DFT results

(101) surface of α-cristobalite SiO2 with a single-silanol density of 4.9 nm⁻², C atom (in C10H15Sr; bonded to 3 H and C; one of 5 alike) of reacted Sr(C5Me5)2 (split into C10H15Sr (on O) and C10H16 (with H from the slab, with no bond to the surface)), surface coverage 0.61 nm⁻² by r2SCAN+rVV10 (remark: other products may be lower) → distance from C to its nearest bonded H neighbour 1.09 angstrom, longest C-H bond distance 1.10 angstrom, internuclear distance of the carbon-carbon bond 1.50 angstrom, z − z(top heavy atom of the adsorbate-free surface) 2.6 angstrom
surface-hydroxylated m-HfO2(001) (7.6 OH_br/nm²), C atom (in C3H8HfN; bonded to 3 H and C) of the adsorbed product of the step O-H* + (O)2Hf(NEtMe)2* → (O)3Hf(NEtMe)* + HNEtMe (earlier: Hf(NEtMe)4 binds at O-H and loses NEtMe as HNEtMe, then the grafted group loses NEtMe as HNEtMe to another O-H), surface coverage 0.95 nm⁻² by r2SCAN+rVV10 (remark: the product may have lower forms) → distance from C to its nearest bonded H neighbour 1.09 angstrom, longest C-H bond distance 1.10 angstrom, internuclear distance of the carbon-carbon bond 1.52 angstrom, z − z(top heavy atom of the adsorbate-free surface) 2.6 angstrom
bare (111)-oriented rhodium surface, C atom (in CH2; bonded to 2 H, and to 3 Rh of the surface) of the adsorbed product of the step Me* → CH2* + H* (earlier: Me is adsorbed alone), surface coverage 1.01 nm⁻² by r2SCAN+rVV10 (remark: the product may have lower forms) → distance from C to its nearest bonded H neighbour 1.10 angstrom, longest C-H bond distance 1.20 angstrom, shortest C–Rh bond length to the surface 2.01 angstrom, max. C-Rh bond length (adsorbate-substrate) 2.17 angstrom, z − z(top heavy atom of the adsorbate-free surface) 1.5 angstrom
bare hexagonal La2O3(0001) surface, C atom (bonded to 3 H and N; one of 8 alike) of intact adsorbed Hf(NMe2)4, surface coverage 0.83 nm⁻² by r2SCAN+rVV10 → distance from C to its nearest bonded H neighbour 1.09 angstrom, longest C-H bond distance 1.10 angstrom, C-N bond distance 1.45 angstrom, z − z(top heavy atom of the adsorbate-free surface) 2.7 angstrom